First-principles data

Compound, Symmetry, System, Theory, Remark, Surface energy σ [J/m2]
orthorhombic intermetallic Hf5Ga(010) slab, "Cmmm, No. 65", 13.1 Å slab, r2SCAN+SOC, doubtful: it includes the strain energy of another functional's geometry, 2.1
Ni2Cu3Al3, P-62m, "(10-10) surface, 11.2 Å film", hybrid DFT (HSE06), doubtful: it includes the strain energy of another functional's geometry, 2.0
monoclinic AlCuSTe(010) slab, "Cc, No. 9", 15.9 Å slab, r2SCAN+D3(BJ)+SOC, doubtful: it includes the strain energy of another functional's geometry, 0.6
orthorhombic intermetallic Sc3Ru2Co(010) slab, "Cmmm, No. 65", 13.3 Å slab, BEEF-vdW, doubtful: it includes the strain energy of another functional's geometry, 2.0
cubic intermetallic BaCd(110) slab, "Pm-3m, No. 221", 5.9 Å slab, DFT (r2SCAN), -, 0.5
TbNiAl2, Cmcm, "(001) surface, 10.3 Å film", PET-OMat-S (machine-learned potential), -, 1.6
rhombohedral titanium ruthenium antimonide Ti2Ru3Sb2(11-20) slab, "R3m, No. 160", 6.5 Å slab, DFT (PBEsol), -, 1.9
trigonal copper zinc arsenide CuZnAs(0001) slab, "P-3m1, No. 164", 7.2 Å slab, PET-MAD-S 1.6 (machine-learned potential), -, 0.6
monoclinic calcium iridium boride CaIrB(100) slab, "C2/m, No. 12", 10.5 Å slab, DFT (LDA), doubtful: it includes the strain energy of another functional's geometry, 2.2
rhombohedral intermetallic Ti3Mo3Al2(10-10) slab, "R32, No. 155", 10.2 Å slab, HISS, doubtful: it includes the strain energy of another functional's geometry, 2.5
TaIrSi, Pnma, "(001) surface, 7.3 Å film", DFT (PBEsol), -, 3.1
PtSeTe, P3m1, "(11-20) surface, 7.9 Å film", DFT (LDA), doubtful: it includes the strain energy of another functional's geometry, 1.2